Computed values

When a (101) film of CuO (about 8 Å thick, with S for the outermost O) is calculated with DFT (PBEsol), the vacuum work function is 5.3 eV.

We ran BLYP on the (111) facet of awaruite (Ni3Fe) (8.2 Å film) and found that its vacuum work function is 4.5 eV.

We ran DFT (PBE) on neutral Vac_Ga (site 2 of 2) in a sheet of InGaTe2 (36-atom cell) and found that its vacuum work function is 5.2 eV.

When a sheet of ZrSnSe4 (space group P2/m) (2 layers) is calculated with PBE+D3(BJ), the vacuum work function is 5.8 eV.

When the (111) facet of Al3Ag (space group #221) (11.6 Å film) is calculated with DFT (PBEsol), the vacuum work function is 4.0 eV.

We ran DFT (LDA) on the (010) facet of PtNiGeSi (space group #11) (7.1 Å film) and found that its vacuum work function is 5.0 eV.

When an ultrathin sheet of TaSnSe4 (space group #10) (1 layer) is calculated with DFT (r2SCAN), the vacuum work function is 5.4 eV.

We ran DFT (LDA) on a film, in (10-10) orientation, of AuCuSb2 (about 11 Å thick) and found that its vacuum work function is 4.6 eV.

We ran DFT (PBE) on the (100) facet of WFeCo2P2 (space group #31) (5.4 Å film) and found that its vacuum work function is 4.5 eV.

When the (11-20) surface of FeCo2 (space group P-6m2) (6.1 Å film) is calculated with DFT (PBEsol), the vacuum work function is 4.4 eV.

We ran DFT (LDA) on an ultrathin sheet of GeSb2Se4 (space group #160) (2 layers) (remark: doubtful) and found that its vacuum work function is 5.9 eV.

When the (001) facet of HfTa2C3 (space group #71) (4.8 Å film) is calculated with r²SCAN+rVV10, the vacuum work function is 4.3 eV.

When the (11-20) surface of AgAl6 (space group R-3) (3.8 Å film) is calculated with DFT (PBEsol), the vacuum work function is 4.3 eV.

We ran DFT (PBE) on the (010) surface of CoAuSi2 (space group Pmn21) (5.5 Å film) and found that its vacuum work function is 5.0 eV.

We ran DFT (PBEsol) on a film, in (001) orientation, of ZrSi2 (about 9 Å thick, with Ta for the outermost Zr) and found that its vacuum work function is 4.5 eV.

We ran DFT (LDA) on the (10-10) surface of CoNiTe4 (space group P-3m1) (13.3 Å film) and found that its vacuum work function is 5.1 eV.